First-principles data

Within r2SCAN+rVV10, an isolated slab with 5 metal-atom layers built from bulk P42/nmc ZrO$_{2}$ in the (101) orientation (indexing cell 3.6 Å × 3.6 Å × 5.2 Å, H$_{2}$O uptake of 4 per 45 Å² per side) (remark: not checked against measurements) is found to have a mean bond distance from surface OH to its 3 neighbouring cations of 2.37 Å, a mean Bader charge of surface μ_3-OH of -0.72 e, an average M–H$_{2}$O bond length for surface H$_{2}$O coordinated to 1 cation of 2.43 Å and a mean Bader charge of surface μ_1-H$_{2}$O of -0.02 e.